When a Zn atom (bonded to 4 O at 1.97 to 2.02 Å) in low-density a-InGaZnO4 (ρ = 5.53 g/cm³) (defect-free, quenched sample 7) is calculated with HSE06 on r2SCAN geometries (remark: such values missed their lab check; a learned potential made the glass), the quadrupole coupling C_Q of ⁶⁷Zn is 9.7 MHz.